{"formula": "TaMoNiB2", "sg": "Imm2, orthorhombic", "xc": "r2SCAN meta-GGA", "shear modulus G [GPa]": 206, "elastic modulus (E) [GPa]": 504}
{"formula": "Li4FeH6", "sg": "R-3c, rhombohedral", "xc": "r²SCAN+rVV10", "shear modulus G [GPa]": 34, "elastic modulus (E) [GPa]": 78}
{"formula": "DyCuAu", "sg": "I4mm, tetragonal", "xc": "GGA-PBEsol", "shear modulus G [GPa]": 32, "elastic modulus (E) [GPa]": 87}
{"formula": "KBiF4", "sg": "Pnma", "xc": "r2SCAN meta-GGA", "shear modulus G [GPa]": 20, "elastic modulus (E) [GPa]": 53}